First-principles data

Task: estimate the r2SCAN result for hexagonal Mg2NTe (P63/mmc, no. 194).
Answer: volumetric mass density 4.72 g/cm³, energy relative to the most stable decomposition products 181 meV per atom, E_coh 3.36 eV atom⁻¹ and electronic density of states at the Fermi level N(EF) 0.20 per eV per atom

Q: What does r2SCAN give for a (110) slab of tetragonal CaLi2O (P4/nmm, no. 129)?
A: The work function φ is 2.41 eV.

Task: estimate the r2SCAN result for MgW6O12 (R3).
Answer: formation enthalpy -2.15 eV atom⁻¹

Task: estimate the r2SCAN, quasi-harmonic to first order result for Hf3ZrNb2Al2 (Pm).
Answer: mean linear thermal expansion coefficient at 300 K from r2SCAN 7.9 ppm/°C, linear thermal expansivity α averaged from 300 K to 1000 K using the r2SCAN meta-GGA 8.4 ppm/°C, thermodynamic Gruneisen parameter γth at T = 300 K from the r2SCAN meta-GGA 1.41 and αV BT (300 K, r²SCAN) 2.89 MPa/K

Task: estimate the PBEsol result for orthorhombic ZrHf3B4N (Pmmm, no. 47).
Answer: B0 238 GPa

Task: estimate the HSE06 result for trigonal SnSr2AsF3 (P3m1, no. 156).
Answer: calculated band gap 2.40 eV

Task: estimate the r2SCAN result for hexagonal Ga2Mg3Sc2B8 (P-6m2, no. 187).
Answer: net magnetization 0.00 μB per atom

Task: estimate the r2SCAN result for monoclinic Rh5Al3Mn2Be2Se16 (P2/m, no. 10).
Answer: hardening of the highest Raman-active phonon for 1% linear compression 28.0 cm-1